Q: What does DFT (PBEsol) give for the (11-20) surface of LaSeF (space group P63/mmc) (6.3 Å film)?
A: The surface energy σ is 0.88 J m⁻².

Task: estimate the HSE06 hybrid DFT result for a (100)-oriented surface of niobium manganese silicide Nb2MnSi2 (space group P4/mbm) (9.5-Å-thick slab) (remark: not the ground state).
Answer: E_vac − E_F 3.77 eV